First-principles data

Calculations on intermetallic RhNiCu<sub>2</sub> (I-4m2, No. 119) with r2SCAN yield a B<sub>0</sub> of 198 GPa.
Calculations on the point defect Cd<sub>Ag</sub> in palladium silver silicide (Pd<sub>5</sub>AgSi) (P4/mmm, No. 123) (1-in-4 replacement) with r²SCAN+SOC (remark: doubtful: it includes the strain energy of another functional's geometry) yield a substitution energy of -1.00 eV.
Calculations on a 2D sheet of tantalum tin platinum selenide (TaSnPt<sub>2</sub>Se<sub>8</sub>) (Pm, No. 6) (2-layer slab) with HSE06+D3(BJ) yield a N(E) within ~0.2 eV of E<sub>F</sub> of 0.236 states/eV per atom.
With BLYP, we obtain for a thin (010)-oriented layer of La<sub>2</sub>C<sub>2</sub>O (around 9 Å in thickness, indices relative to the ordered structure's axes) a work function φ of 1.72 eV.
With r2SCAN, we obtain for a thin (001)-oriented layer of intermetallic WAl (approximately 11 Å thick) a N(E) within ~0.2 eV of E<sub>F</sub> of 0.539 states/eV per atom.
Calculations on intermetallic Ti<sub>4</sub>RhAg (110) (P4/mmm, No. 123) (4.2 Å slab) with HSE06 (remark: doubtful: it includes the strain energy of another functional's geometry) yield a surface energy of 2.10 J/m^2.
Calculations on the point defect Si<sub>Al</sub> in intermetallic Ca<sub>2</sub>GaAl (Cmcm, No. 63) (1-in-8 replacement) with PBEsol yield a substitution energy of -0.05 eV.
Calculations on the point defect Hf<sub>Y</sub> in intermetallic YNiIn (P31m, No. 157) (1-in-9 replacement) with LDA (remark: doubtful: it includes the strain energy of another functional's geometry) yield a substitution energy of 0.42 eV.
With r²SCAN+SOC, we obtain for the (100) surface of IrAu2Zn5 (I4/mmm) (4.0 Å film) a N(E) within ~0.2 eV of E<sub>F</sub> of 0.319 states/eV per atom.
Calculations on intermetallic MgSc<sub>4</sub>PdCu<sub>2</sub> (11-20) (R-3m, No. 166) (11.7 Å slab) with HSE06 yield a work function φ of 3.65 eV.
Calculations on intermetallic Sc<sub>2</sub>RuIr (110) (Fm-3m, No. 225) (6.7 Å slab) with PBEsol yield a work function φ of 4.37 eV.
Calculations on a 2D sheet of GaTeSiAs (P3m1, No. 156) (2-layer slab) with HSE06+D3 (remark: doubtful) yield a computed E<sub>gap</sub> of 1.50 eV.
Calculations on Co substituting for Ni in NiC2O4 (P21/c) (1 in 4) with PBEsol (remark: not the ground state) yield a total spin moment m<sub>s</sub> of the cell of 9 μB and a largest atomic spin magnetic moment of 2.562 μB.
With HSE06, we obtain for intermetallic TaNbW<sub>4</sub> (10-10) (P-3m1, No. 164) (11.7 Å slab) (remark: doubtful) a N(E) within ~0.2 eV of E<sub>F</sub> of 0.541 states/eV per atom.
With r2SCAN, we obtain for Zr<sub>4</sub>CN<sub>3</sub> (P-3m1, No. 164) a lattice parameter along the a axis of 3.210 Å, a unit cell dimension c of 11.05 Å, a calculated density of 7.058 g/cc, an average nearest-neighbor distance of 2.293 Å and a shortest interatomic contact of 2.287 Å.
With WC, we obtain for Bi substituting for Hg in Cu2HgSiS4 (Pmn21) (1 in 4) (remark: doubtful: a missing or small moment may come from starting with too little spin, or none) a computed largest spacing between adjacent energy levels near the Fermi level of 0.872 eV and a computed HOMO-LUMO gap of 0.000 eV.
Calculations on the neutral point defect V<sub>Al</sub> in aluminum tin oxide (Al<sub>2</sub>SnO<sub>5</sub>) (Cmcm, No. 63) (relative to the pure elements, supercell of 48 atoms) with SevenNet-0 (machine-learned potential) yield a formation enthalpy of 10.68 eV.
Calculations on SrNbNO<sub>2</sub> (I4cm, No. 108) with PBEsol yield an atomic volume of 13.1 Å³ per atom.
Calculations on Pd<sub>8</sub>Te<sub>7</sub>Cl (Cm, No. 8) (closely spaced dopants) with LDA (remark: doubtful: it includes the strain energy of another functional's geometry) yield an E<sub>int</sub> of the pair (< 0 for attraction) of -0.146 eV.
With HSE06, we obtain for Bi<sub>5</sub>As<sub>3</sub>Se<sub>12</sub> (Pm, No. 6) a computed E<sub>gap</sub> of 1.24 eV.
With r2SCAN, we obtain for intermetallic MgNiZn<sub>11</sub> (P-1, No. 2) (remark: doubtful: the k-mesh, or the interpolation on it, may be too coarse) a N(E) within ~0.4 eV of E<sub>F</sub> of 0.275 states/eV per atom.
Calculations on intermetallic CaGaAl<sub>2</sub> (001) (Pnma, No. 62) (16.9 Å slab) with r²SCAN+rVV10 (remark: doubtful) yield a N(E) within ~0.2 eV of E<sub>F</sub> of 0.325 states/eV per atom.
Calculations on intermetallic LaYInGa (110) (F-43m, No. 216) (5.3 Å slab) with rMS-RPBEl yield a computed E<sub>gap</sub> of 0.00 eV.
Calculations on cerium lanthanum oxide (CeLaO<sub>2</sub>) (R-3m, No. 166) with PBEsol yield a N(E) within ~0.4 eV of E<sub>F</sub> of 0.644 states/eV per atom.
Calculations on intermetallic Ca<sub>3</sub>CoIn<sub>3</sub>Sn<sub>2</sub> (P-62m, No. 189) with r²SCAN+SOC yield a N(E) within ~0.4 eV of E<sub>F</sub> of 0.475 states/eV per atom.
With r2SCAN, we obtain for the point defect In<sub>Zn</sub> (8-fold site) in intermetallic Au<sub>5</sub>AgZn<sub>4</sub> (P4/mmm, No. 123) (1-in-16 replacement) a substitution energy of 0.39 eV.
With LDA, we obtain for the neutral point defect v<sub>Mo</sub> in intermetallic V<sub>2</sub>Mo (Fd-3m, No. 227) (supercell of 24 atoms, under molybdenum-rich conditions) (remark: doubtful: it includes the strain energy of another functional's geometry) a formation enthalpy of 5.37 eV.
With WC, we obtain for barium magnesium sulfide (BaMg<sub>2</sub>S<sub>3</sub>) (Immm, No. 71) an orientationally averaged effective hole mass (harmonic average) of 0.479 m₀.
With PBEsol, we obtain for CrCo5 (C2/m) (remark: doubtful) a shortest interatomic contact of 2.434 Å.
Calculations on a (110)-oriented surface of iron aluminum silicide (Fe<sub>3</sub>AlSi<sub>2</sub>) (P4/mmm, No. 123) (5.8 Å slab) with PBEsol yield a N(E) within ~0.2 eV of E<sub>F</sub> of 1.000 states/eV per atom, an electron spin polarization in an energy window around E<sub>F</sub> of -43.89 % and a largest atomic spin magnetic moment of 0.855 μB.
With HSE06, we obtain for intermetallic Sr<sub>2</sub>Ca<sub>2</sub>Mg (110) (I4/mmm, No. 139) (14.7 Å slab) a N(E) within ~0.2 eV of E<sub>F</sub> of 0.824 states/eV per atom.
With SOGGA, we obtain for the neutral point defect V<sub>Co</sub> in calcium cobalt phosphide (CaCo<sub>4</sub>P<sub>2</sub>) (P4<sub>2</sub>/mnm, No. 136) (relative to the pure elements, supercell of 28 atoms) (remark: doubtful: it includes the strain energy of another functional's geometry) a formation enthalpy of 2.13 eV.